Calculated properties

Task: estimate the DFT-HSE06 result for Tc on In's site in bixbyite In2O3 (Ia-3) (charge +3, spin 1/2, on the In site with 6 O at a mean 2.19 Å, about C2 symmetry, nucleus: In with 6 O at 2.10 to 2.39 Å, 3.92 Å from the atom with the most spin, mean of 2 alike) (remark: the sign means little, as η is near 1).
Answer: NQCC of ¹¹⁵In -180 MHz and EFG asymmetry parameter η 0.90